MgCd3Zn2O6 in Cm by SevenNet-l3i5 (machine-learned potential) => mean atomic volume 14.5 Å3/atom